According to r2SCAN meta-GGA, a complex of nitrogen incorporated on the arsenic sublattice and a vacancy on the gallium sublattice in zinc-blende GaAs [F-43m] (q = -3, C3v) has a N–Ga separation averaged over 3 neighbours of the defect's nitrogen atom (64-site supercell, single-k-point sampling) of 1.927 angstrom and a total spin magnetic moment of 0 μ_B.